{"compound": "triclinic C10H6Cl2N2S2", "space_group": "#2", "system": "2 GPa", "method": "DFT (LDA)", "computed band gap [eV]": 2.3}
{"compound": "orthorhombic Mo6NbTa5", "space_group": "#71", "system": "under +5.4% shear between [001] and [010]", "method": "hybrid DFT (HSE06)", "computed band gap [eV]": 0.0}
{"compound": "SnHgS2", "space_group": "R-3m", "system": "at 1.5 GPa", "method": "DFT-PBEsol", "computed band gap [eV]": 0.0}
{"compound": "monoclinic C22H12S2", "space_group": "#4", "system": "under +4.5% shear between [010] and [100]", "method": "B3PW91", "remark": "doubtful: the cells may differ in a second way, such as a distortion that only some of them made, so their differences needn't come from the stated change", "computed band gap [eV]": 2.4}
{"compound": "tetragonal Ba2CuF6", "space_group": "#139", "method": "TPSS", "computed band gap [eV]": 0.0}
{"compound": "hexagonal CuRbSe", "space_group": "#194", "method": "DFT (r2SCAN)", "computed band gap [eV]": 0.5}
{"compound": "L12 Rh3V", "system": "biaxially strained by +0.8% in the (111) plane", "method": "M06-SX", "computed band gap [eV]": 0.0}
{"compound": "orthorhombic MoS8SnTi2", "space_group": "#25", "method": "DFT (LDA)", "computed band gap [eV]": 0.0}
{"compound": "cubic AlCoMn2", "space_group": "#216", "system": "biaxially strained by +1.5% in the (110) plane", "method": "DFT (r2SCAN)", "computed band gap [eV]": 0.0}
{"compound": "rhombohedral Co3Ni2", "space_group": "#166", "method": "SCAN+rVV10", "computed band gap [eV]": 0.0}
{"compound": "monoclinic CrO12W3", "space_group": "#8", "system": "5 GPa", "method": "DFT-PBEsol", "computed band gap [eV]": 1.2}
{"compound": "Ru3CoAgAl4", "space_group": "Fmm2", "system": "+3.6% biaxial strain in the (001) plane", "method": "hybrid DFT (HSE06)", "computed band gap [eV]": 0.0}